[PET-MAD-S 1.6 (machine-learned potential)] TaTi₂VSi₄ (space group Pmm2), at 12 gigapascals: volume per atom = 13 Å³/atom
[GGA-PBEsol] ordered W₀.₅Mo₀.₅ (space group Cmmm): volume per atom = 15 Å³/atom